DFT results

With RPBE//r2SCAN+rVV10, we obtain for bare Ru(0001) following nitrogen adsorption, 11.9 × 10¹⁴ cm⁻² N added (surface unit cell of 0.76 nm²) (remark: a rebuilt layer, which a real surface needn't reach; r2SCAN+rVV10 missed its lab check on level shifts) a WF of 5.50 eV and a shift in work function (ΔΦ) caused by the surface modification of 0.71 eV.
Calculations on an adlayer of NH2 on Ni/Si-terminated NiSi(010) (axes b < a < c) (1.16 nm² cell) with rev-vdW-DF2 (remark: the surface itself rearranges; at best metastable in rev-vdW-DF2; lies above a mixture of thinner and denser layers in rev-vdW-DF2) yield a Φ(θ = 10.4 nm⁻²) of 2.60 eV and an adsorbate Bader charge, averaged over the adlayer, at 10.4 adsorbates/nm² of -0.72 e.
With RPBE//r2SCAN+rVV10, we obtain for initially bare Mo(110), after adsorbing 4.8 H per nm² (0.84 nm² cell) (remark: r2SCAN+rVV10 missed its lab check on level shifts) a WF of 4.41 eV and a shift in work function (ΔΦ) caused by the surface modification of 0.02 eV.
With r2SCAN+rVV10, we obtain for an inhibitor layer of butanethiol (bound by BuSH → C4H9S* + ½ H2) on clean (0001) facet of Co (in-plane cell area 1.47 nm², areal density of 0.7 molecules/nm²) an electron work function of 4.37 eV.